First-principles data

NaMnO<sub>2</sub> [#122] / r2SCAN+U / calculated smallest direct gap 1.43 eV